Computed values

NaMoO2 (P-1), temperature: 900, bands: hse06, carriers: electrons, doping: 19
functional: AMSET without the carriers' screening of phonons (r2SCAN's bands fitted to HSE06's, with spin-orbit coupling)
S (AMSET, ne = 10¹⁹ cm⁻³, T = 900 K): -588 μV/K
AMSET power factor at 900 K and optimal electron doping: 11.8 μW/(cm K²)
AMSET power factor at 900 K and optimal electron doping along the most favourable axis: 27.8 μW/(cm K²)
thermoelectric power factor (PF) anisotropy ratio, best/worst axis, with electron doping optimised for the best axis (AMSET, T = 900 K): 77.3
peak n-type ZT at 900 K with an assumed lattice thermal conductivity: 0.84

Cu3Au3Ta2Te8 (R3m), temperature: 900, bands: hse06, carriers: electrons, doping: 19
functional: AMSET without the carriers' screening of phonons (r2SCAN's bands fitted to HSE06's, with spin-orbit coupling)
S (AMSET, ne = 10¹⁹ cm⁻³, T = 900 K): -537 μV/K

Sn3SeS2 (Pnma), temperature: 900, bands: hse06, carriers: electrons, doping: 19
functional: AMSET without the carriers' screening of phonons (r2SCAN's bands fitted to HSE06's, with spin-orbit coupling)
S (AMSET, ne = 10¹⁹ cm⁻³, T = 900 K): -354 μV/K
AMSET power factor at 900 K and optimal electron doping: 24.9 μW/(cm K²)
AMSET power factor at 900 K and optimal electron doping along the most favourable axis: 51.3 μW/(cm K²)
thermoelectric power factor (PF) anisotropy ratio, best/worst axis, with electron doping optimised for the best axis (AMSET, T = 900 K): 4.2
peak n-type ZT at 900 K with an assumed lattice thermal conductivity: 0.90

La6TeO12 (R-3), temperature: 900, bands: hse06, carriers: electrons, doping: 19
functional: AMSET without the carriers' screening of phonons (r2SCAN's bands fitted to HSE06's, with spin-orbit coupling)
S (AMSET, ne = 10¹⁹ cm⁻³, T = 900 K): -409 μV/K
AMSET power factor at 900 K and optimal electron doping: 1.1 μW/(cm K²)
AMSET power factor at 900 K and optimal electron doping along the most favourable axis: 1.2 μW/(cm K²)
thermoelectric power factor (PF) anisotropy ratio, best/worst axis, with electron doping optimised for the best axis (AMSET, T = 900 K): 1.6
peak n-type ZT at 900 K with an assumed lattice thermal conductivity: 0.09

Ag3NbSe4 (P-43m), temperature: 900, bands: hse06, carriers: electrons, doping: 19
functional: AMSET without the carriers' screening of phonons (r2SCAN's bands fitted to HSE06's, with spin-orbit coupling)
S (AMSET, ne = 10¹⁹ cm⁻³, T = 900 K): -531 μV/K
AMSET power factor at 900 K and optimal electron doping: 7.7 μW/(cm K²)
AMSET power factor at 900 K and optimal electron doping along the most favourable axis: 7.7 μW/(cm K²)
thermoelectric power factor (PF) anisotropy ratio, best/worst axis, with electron doping optimised for the best axis (AMSET, T = 900 K): 1.0
peak n-type ZT at 900 K with an assumed lattice thermal conductivity: 0.61

BaSrBiI (R3m), temperature: 900, bands: hse06, carriers: electrons, doping: 19
functional: AMSET without the carriers' screening of phonons (r2SCAN's bands fitted to HSE06's, with spin-orbit coupling)
S (AMSET, ne = 10¹⁹ cm⁻³, T = 900 K): -440 μV/K
AMSET power factor at 900 K and optimal electron doping: 14.2 μW/(cm K²)
AMSET power factor at 900 K and optimal electron doping along the most favourable axis: 14.2 μW/(cm K²)
thermoelectric power factor (PF) anisotropy ratio, best/worst axis, with electron doping optimised for the best axis (AMSET, T = 900 K): 1.0
peak n-type ZT at 900 K with an assumed lattice thermal conductivity: 0.74

K2InGaSn4 (P21)
functional: AMSET without the carriers' screening of phonons (r2SCAN's bands fitted to HSE06's, with spin-orbit coupling)
S (AMSET, ne = 10¹⁹ cm⁻³, T = 900 K): -301 μV/K
polar optical phonon scattering rate of electrons in the pure crystal at 900 K: 15.6 per ps
relative contribution of polar optical phonons to electron scattering in the pure crystal at 900 K: 81 %
electrical conductivity at an electron concentration of 10¹⁹ cm⁻³ and 900 K (AMSET): 623 S/cm

AsTe2 (P21/c), temperature: 900, bands: hse06, carriers: electrons, doping: 19
functional: AMSET without the carriers' screening of phonons (r2SCAN's bands fitted to HSE06's, with spin-orbit coupling)
S (AMSET, ne = 10¹⁹ cm⁻³, T = 900 K): -480 μV/K
AMSET power factor at 900 K and optimal electron doping: 15.8 μW/(cm K²)
AMSET power factor at 900 K and optimal electron doping along the most favourable axis: 20.9 μW/(cm K²)
thermoelectric power factor (PF) anisotropy ratio, best/worst axis, with electron doping optimised for the best axis (AMSET, T = 900 K): 2.1
peak n-type ZT at 900 K with an assumed lattice thermal conductivity: 1.06

Hf4Zr6Rh9AuPb2Bi8 (P-4), temperature: 900, bands: hse06, carriers: electrons, doping: 19
functional: AMSET without the carriers' screening of phonons (r2SCAN's bands fitted to HSE06's, with spin-orbit coupling)
S (AMSET, ne = 10¹⁹ cm⁻³, T = 900 K): -561 μV/K
AMSET power factor at 900 K and optimal electron doping: 37.8 μW/(cm K²)
AMSET power factor at 900 K and optimal electron doping along the most favourable axis: 69.0 μW/(cm K²)
thermoelectric power factor (PF) anisotropy ratio, best/worst axis, with electron doping optimised for the best axis (AMSET, T = 900 K): 2.9
peak n-type ZT at 900 K with an assumed lattice thermal conductivity: 1.76

AgInSiTe4 (I-4), temperature: 900, bands: hse06, carriers: electrons, doping: 19
functional: AMSET without the carriers' screening of phonons (r2SCAN's bands fitted to HSE06's, with spin-orbit coupling)
S (AMSET, ne = 10¹⁹ cm⁻³, T = 900 K): -438 μV/K
AMSET power factor at 900 K and optimal electron doping: 16.5 μW/(cm K²)
AMSET power factor at 900 K and optimal electron doping along the most favourable axis: 19.9 μW/(cm K²)
thermoelectric power factor (PF) anisotropy ratio, best/worst axis, with electron doping optimised for the best axis (AMSET, T = 900 K): 2.0
peak n-type ZT at 900 K with an assumed lattice thermal conductivity: 0.99

TlBiS4 (Pcca), temperature: 900, bands: hse06, carriers: electrons, doping: 19
functional: AMSET without the carriers' screening of phonons (r2SCAN's bands fitted to HSE06's, with spin-orbit coupling)
S (AMSET, ne = 10¹⁹ cm⁻³, T = 900 K): -356 μV/K
AMSET power factor at 900 K and optimal electron doping: 7.3 μW/(cm K²)
AMSET power factor at 900 K and optimal electron doping along the most favourable axis: 8.6 μW/(cm K²)
thermoelectric power factor (PF) anisotropy ratio, best/worst axis, with electron doping optimised for the best axis (AMSET, T = 900 K): 1.4
peak n-type ZT at 900 K with an assumed lattice thermal conductivity: 0.54

KMo2O4 (P-1), temperature: 900, bands: hse06, carriers: electrons, doping: 19
functional: AMSET without the carriers' screening of phonons (r2SCAN's bands fitted to HSE06's, with spin-orbit coupling)
S (AMSET, ne = 10¹⁹ cm⁻³, T = 900 K): -581 μV/K
AMSET power factor at 900 K and optimal electron doping: 2.8 μW/(cm K²)
AMSET power factor at 900 K and optimal electron doping along the most favourable axis: 7.7 μW/(cm K²)
thermoelectric power factor (PF) anisotropy ratio, best/worst axis, with electron doping optimised for the best axis (AMSET, T = 900 K): 212.8
peak n-type ZT at 900 K with an assumed lattice thermal conductivity: 0.24

MoO3 (molybdenum trioxide) (Pc), temperature: 900, bands: hse06, carriers: electrons, doping: 19
functional: AMSET without the carriers' screening of phonons (r2SCAN's bands fitted to HSE06's, with spin-orbit coupling)
S (AMSET, ne = 10¹⁹ cm⁻³, T = 900 K): -569 μV/K
AMSET power factor at 900 K and optimal electron doping: 8.6 μW/(cm K²)
AMSET power factor at 900 K and optimal electron doping along the most favourable axis: 12.2 μW/(cm K²)
thermoelectric power factor (PF) anisotropy ratio, best/worst axis, with electron doping optimised for the best axis (AMSET, T = 900 K): 2.4
peak n-type ZT at 900 K with an assumed lattice thermal conductivity: 0.57

Au3Ge5P6 (I-43m), temperature: 900, bands: hse06, carriers: electrons, doping: 19
functional: AMSET without the carriers' screening of phonons (r2SCAN's bands fitted to HSE06's, with spin-orbit coupling)
S (AMSET, ne = 10¹⁹ cm⁻³, T = 900 K): -370 μV/K
AMSET power factor at 900 K and optimal electron doping: 91.8 μW/(cm K²)
AMSET power factor at 900 K and optimal electron doping along the most favourable axis: 91.8 μW/(cm K²)
thermoelectric power factor (PF) anisotropy ratio, best/worst axis, with electron doping optimised for the best axis (AMSET, T = 900 K): 1.0
peak n-type ZT at 900 K with an assumed lattice thermal conductivity: 3.25

BaPo (barium polonide) (P63/mmc), temperature: 900, bands: hse06, carriers: electrons, doping: 19
functional: AMSET without the carriers' screening of phonons (r2SCAN's bands fitted to HSE06's, with spin-orbit coupling)
S (AMSET, ne = 10¹⁹ cm⁻³, T = 900 K): -451 μV/K
AMSET power factor at 900 K and optimal electron doping: 11.5 μW/(cm K²)
AMSET power factor at 900 K and optimal electron doping along the most favourable axis: 12.8 μW/(cm K²)
thermoelectric power factor (PF) anisotropy ratio, best/worst axis, with electron doping optimised for the best axis (AMSET, T = 900 K): 1.4
peak n-type ZT at 900 K with an assumed lattice thermal conductivity: 0.68

Pd3TeO6 (C2/m), temperature: 900, bands: hse06, carriers: electrons, doping: 19
functional: AMSET without the carriers' screening of phonons (r2SCAN's bands fitted to HSE06's, with spin-orbit coupling)
S (AMSET, ne = 10¹⁹ cm⁻³, T = 900 K): -465 μV/K
AMSET power factor at 900 K and optimal electron doping: 9.9 μW/(cm K²)
AMSET power factor at 900 K and optimal electron doping along the most favourable axis: 14.8 μW/(cm K²)
thermoelectric power factor (PF) anisotropy ratio, best/worst axis, with electron doping optimised for the best axis (AMSET, T = 900 K): 2.1
peak n-type ZT at 900 K with an assumed lattice thermal conductivity: 0.62